Simulation summary

With DD-r2SCANH with spin-orbit coupling, we obtain for CaSnN2 [R-3m] a DD-r²SCANH direct–fundamental gap difference E_g,dir − E_g of 0.04 eV.
Calculations on Tl3CdF5 [P4/nmm] with DD-r2SCANH with spin-orbit coupling yield a DD-r²SCANH direct–fundamental gap difference E_g,dir − E_g of 0.38 eV.
With DD-r2SCANH with spin-orbit coupling, we obtain for Pb₂ZnWO₆ (lead zinc tungstate) [Fm3̄m] a DD-r²SCANH direct–fundamental gap difference E_g,dir − E_g of 0.00 eV.
With DD-r2SCANH with spin-orbit coupling, we obtain for NaAuF₄ (sodium tetrafluoroaurate(III)) [I4/mcm] a DD-r²SCANH direct–fundamental gap difference E_g,dir − E_g of 0.00 eV.
Calculations on AuCuI₂ [Cmme] with DD-r2SCANH with spin-orbit coupling yield a DD-r²SCANH direct–fundamental gap difference E_g,dir − E_g of 0.61 eV.
Calculations on YCs₃F₆ [P1̄] with DD-r2SCANH with spin-orbit coupling yield a DD-r²SCANH direct–fundamental gap difference E_g,dir − E_g of 0.02 eV.
With DD-r2SCANH with spin-orbit coupling, we obtain for chalcopyrite cadmium silicon diphosphide a DD-r²SCANH direct–fundamental gap difference E_g,dir − E_g of 0.00 eV.
With DD-r2SCANH, we obtain for TiP₂S₆ [R3] a DD-r²SCANH direct–fundamental gap difference E_g,dir − E_g of 0.07 eV.
Calculations on Cs₂PoO₃ [P6₃] with DD-r2SCANH with spin-orbit coupling yield a DD-r²SCANH direct–fundamental gap difference E_g,dir − E_g of 0.02 eV.
Calculations on SnPbO₂ [Imma] with DD-r2SCANH with spin-orbit coupling yield a DD-r²SCANH direct–fundamental gap difference E_g,dir − E_g of 1.44 eV.
Calculations on Rb₆As₂O₁₅Cl₂ [R3̄m] with DD-r2SCANH with spin-orbit coupling yield a DD-r²SCANH direct–fundamental gap difference E_g,dir − E_g of 0.00 eV.
With DD-r2SCANH with spin-orbit coupling, we obtain for ordered AgTe₀.₅S₁.₅ [Cc] a DD-r²SCANH direct–fundamental gap difference E_g,dir − E_g of 0.00 eV.
Calculations on HgV2O6 [C2/m] with DD-r2SCANH with spin-orbit coupling yield a DD-r²SCANH direct–fundamental gap difference E_g,dir − E_g of 0.09 eV.
With DD-r2SCANH with spin-orbit coupling, we obtain for La3CrN5 [I4/mcm] a DD-r²SCANH direct–fundamental gap difference E_g,dir − E_g of 0.03 eV.
Calculations on TaO2Cl [Cmcm] with DD-r2SCANH with spin-orbit coupling yield a DD-r²SCANH direct–fundamental gap difference E_g,dir − E_g of 0.16 eV.
With DD-r2SCANH with spin-orbit coupling, we obtain for Rb2LiYBr6 elpasolite [Fm-3m] a DD-r²SCANH direct–fundamental gap difference E_g,dir − E_g of 0.00 eV.